Cu2Ga2STe3 (space group C2), +1.8% shear strain between [100] and [010] by r2SCAN meta-GGA (remark: without LO-TO splitting) -> top optical phonon 304 cm⁻¹
MgTi2Ir3 (space group P4/mmm) by r2SCAN meta-GGA -> volume 15.0 Å³ per atom
cobalt aluminum silicide (Co4Al5Si3) (space group P-43m) by HSE06 hybrid DFT -> density of states within about 0.4 eV of the Fermi level 0.417 states/eV per atom
Al5N2P3 (space group Imm2) by GW (G₀W₀@r2SCAN) -> calculated band gap 1.14 eV
InGaAsP (space group Cc) by DFT-LDA -> energy of formation -0.28 eV per atom
ZrVAg (space group P4/nmm) by GGA-PBEsol -> energy of formation -0.02 eV per atom
Bi3ScSe4Te2 (space group Cm) by r2SCAN+D3(BJ) -> volume 30.0 Å³ per atom
Ga2AlAg3Au3Y3 (space group Imm2) by r2SCAN meta-GGA -> volume 19.6 Å³ per atom
francium indium telluride (FrInTe2) (space group P6_3/mmc) by r2SCAN meta-GGA -> energy of formation -0.73 eV per atom
vanadium molybdenum oxide (V2MoO8) (space group Cmm2), under uniaxial strain of +2% in the [100] direction, other dimensions fixed by HSE06 hybrid DFT -> calculated band gap 2.19 eV
Al6Ir2CoNb2Ti (space group Cmmm) by SevenNet-l3i5 (machine-learned potential) (remark: doubtful: it relaxed to a cell whose proportions differ from the given one's by over 8%) -> highest zone-centre vibration of the computed cell 375.1 cm⁻¹, energy of mixing from Ti3CoIr2Al6 and Nb3CoIr2Al6 in the Cmmm structure -5.114 meV/atom
lanthanum yttrium aluminum carbide (La3Y3Al2C2) (space group Fmmm) by PET-OMat-S (machine-learned potential) -> energy of formation -0.31 eV per atom